Calculated properties

According to RPBE on r²SCAN geometries, dissolved Ta in IrO2 (P42/mnm) (rich limits set by the pure elements or spontaneous vacancies, ignoring other compounds) (remark: not checked against measurements; this route is in doubt) has an equilibrium activation energy of diffusion as an interstitial, from its most stable site (Ir-rich) of 6.94 eV and an equilibrium activation energy of diffusion as an interstitial, from its most stable site (O-rich) of 8.76 eV.
According to PBEsol on r²SCAN geometries, vacancy-mediated copper diffusion in RhSi (No. 62) (substitutional on the Si site, paired with a Si vacancy, b < a < c setting, chemical potentials limited by the elemental phases or spontaneous vacancy formation, competing compounds neglected) (remark: the same calculation in r2SCAN missed its lab check; diffusion in real samples may be far faster) has an activation energy of diffusion with equilibrium vacancies (Rh-rich) of 1.91 eV and an activation energy of diffusion with equilibrium vacancies (Si-rich) of 3.68 eV.
According to r²SCAN on HSE06 geometries, a nearest-neighbor C(O)–Mg(Hf) pair in HfZrO4 (No. 7) (polar orthorhombic polymorph, (001) planes occupied alternately by hafnium and zirconium, net charge +1, electron spin 1/2, at the oxygen position averaging 2.11 Å from 2 Hf and 1 Zr, symmetry close to C1) (remark: this charge is never the stable one) has a net spin on all the C atoms of 0.56 electrons, a net spin on all the Hf atoms of 0.06 electrons, a net spin on all the Mg atoms of 0.02 electrons, a net spin on all the O atoms of 0.29 electrons and a net spin on all the Zr atoms of 0.07 electrons.
According to DFT-r2SCAN, VSi2 (No. 180) (C40 phase, under uniaxial tensile stress along [2-1-10]) (remark: this method missed its lab check; run without spin, though a magnetic state lies lower at the highest stress) has an ideal tensile strength (first peak of the true stress) of 31.2 GPa and a ratio of the ideal strength to the Young's modulus of 0.082.
At the level of a collision-limit estimate on CCSD(T)//PBE0-D3(BJ), the gas-phase reaction V(CF3)Cl3 → VCl3 + CF3 (remark: not checked against measurements; the program warned about an electronic state) shows a log10 of an upper bound on the high-pressure rate constant in s⁻¹ (200 °C) of 0.9, a log10 of an upper bound on the high-pressure rate constant in s⁻¹ (300 °C) of 4.1 and a log10 of an upper bound on the high-pressure rate constant in s⁻¹ (400 °C) of 6.3.
According to harmonic transition-state theory on r²SCAN+rVV10//rev-vdW-DF2, the reaction CH3OH* → CH3* + OH* on Rh(211) precovered with 9.4 CO per nm² (1.07 nm² cell) (remark: the same calculation in rev-vdW-DF2 missed its lab check on clean surfaces' barriers; the slab's lower magnetic state isn't used) has a log10 of the forward rate constant in s⁻¹ (200 °C) of -7.6, a log10 of the forward rate constant in s⁻¹ (300 °C) of -4.1, a log10 of the forward rate constant in s⁻¹ (400 °C) of -1.6 and a log10 of the reaction probability per collision from the gas (300 °C, if the layer doesn't block it) of -13.0.
According to RPBE ΔSCF on r²SCAN+rVV10 geometries, an N atom (bonded to 2 C and Si) of intact adsorbed SiH2(NMe2)2 on clean Cu(111) (at a coverage of 1.14/nm²) (remark: not checked against measurements; the hole is probably overscreened in this small cell) has a core-level N 1s binding-energy shift (relative to N bonded to 2 C and Si in gaseous SiH2(NMe2)2, after adding the adsorbate-free surface's work function) of -0.64 eV.
According to r²SCAN on HSE06 geometries, a nearest-neighbor Al(Ti)–F(O) pair in rutile TiO2 (charge -1, spin 1/2, about C1 symmetry, nucleus: Ti with 6 O at 1.92 to 2.00 Å, 3.57 Å from the atom with the most spin, mean of 2 alike) (remark: not checked against measurements) has a quadrupole coupling eQVzz/h of ⁴⁷Ti of -12.8 MHz.
According to DFT-HSE06, a nearest-neighbor Al(Ga)–Be(Ga) pair in beta-Ga2O3 (charge 0, spin 1/2, on the Ga site with 4 O at a mean 1.84 Å and the Ga site with 6 O at a mean 2.00 Å, about C1 symmetry, nucleus: O with 1 Be at 1.60 Å and 2 Ga at 1.83 to 1.94 Å, 2.7 Å from the atom with the most spin, the higher in isotropic coupling's size of 2 such) has an isotropic ¹⁷O hyperfine coupling a of -3.10 MHz, an axial ¹⁷O hyperfine coupling b (A∥ = a + 2b) of -4.07 MHz, a quadrupole coupling eQVzz/h of ¹⁷O of 5.56 MHz, a field-gradient asymmetry η of 0.42, a net spin on the atom (in its Voronoi cell) of 0.021 electrons and a net s spin on the atom (in its PAW sphere) of 0.001 electrons.
According to r²SCAN on r²SCAN+rVV10 geometries, a C atom (bonded to 2 H and 2 C; one of 2 alike) of intact adsorbed tricarbonyl(1,3-cyclohexadiene)ruthenium on clean Co(0001) (at a coverage of 1.19/nm²) has a Bader charge of C (ground state) of 0.03 e.
At the rev-vdW-DF2 level, the band of the Ga-O stretch of OH bonded to Ga (the higher in wavenumber of 2 such; one mode per cell) at the reacting site after the step O-ZrCl3* + H2O → O-ZrCl2(OH)* + HCl (earlier: ZrCl4 binds at O-H and loses Cl as HCl) on OH-terminated amorphous InGaZnO4 (6.9 OH nm⁻²) (A_cell = 1.2 nm²) (remark: not checked against measurements; one small patch, and a learned potential made the glass; other bonds also changed, which the equation doesn't show; the product may have lower forms) shows an infrared intensity (per cell, field normal to the surface) of 2.0 km/mol.
At the G0W0@ωB97X-D3(BJ)//ωB97X-D3(BJ) level, gaseous CrF4 (name: chromium tetrafluoride) (remark: not checked against measurements) shows a binding energy of occupied level 7 (counted from the highest, with levels of like energy grouped) of 18.0 eV and a binding energy of occupied level 8 (counted from the highest, with levels of like energy grouped) of 37.2 eV.
At the DFT-r2SCAN level, GaAs (F-43m) with B on 1.56% of the Ga sites (3.4×10²⁰ cm⁻³) (periodic array of neutral dopants, at the undoped r2SCAN lattice, no spin-orbit coupling) (remark: not checked against measurements) shows an energy of the conduction valley at L relative to the band edge (undoped host) of 0.410 eV and a change on doping in the energy of the conduction valley at L relative to the band edge of 0.017 eV.
According to harmonic transition-state theory on rev-vdW-DF2, the loss of one O atom from adsorbed RuO4 to the Ru(10-15) surface, leaving RuO3* and O*, at a silicon precoverage of 5.9 atoms per nm² (lateral cell area: 1.35 nm²) (remark: this method missed its lab check on clean surfaces' barriers; the barrier may be far too high, as the top wasn't joined to the reactant; no saddle, as the path falls straight to the products; may be too fast, as any rise to the separated fragments isn't counted) has a log10 of the forward rate constant in s⁻¹ (200 °C) of 8.3, a log10 of the forward rate constant in s⁻¹ (300 °C) of 9.1, a log10 of the forward rate constant in s⁻¹ (400 °C) of 9.7 and a log10 of the reaction probability per collision from the gas (300 °C) of 0.0.
According to HSE06//r²SCAN+rVV10, the removal of one surface atom as SiBr4(g) on Br-substituted β-Si3N4(0001) (rearranged, initially clean, 2.7 N replaced per nm², 3 Br per replaced N) (A = 1.50 nm² per surface cell) (remark: not checked against measurements; a rebuilt layer, which a real surface needn't reach; an upper bound) has a removal energy (at the easiest site found, with any ligands taken from the surface) of 1.51 eV.
According to DFT-HSE06, a Mn(i) center in B4C (No. 8) (Δμ_i = 0 for all elements, relative to the elemental phases) (remark: a lower state may be missing; a hybrid suits this metal reservoir poorly; not checked against measurements) has a formation energy with Fermi level in mid gap of 4.14 eV, a most stable charge with Fermi level in mid gap of 1 e, a formation energy with Fermi level at valence band top (charge +2) of 0.96 eV, a formation energy with Fermi level at valence band top (charge +1) of 2.24 eV, a formation energy with Fermi level at valence band top (charge 0) of 4.21 eV and a formation energy with Fermi level at valence band top (charge -1) of 7.10 eV.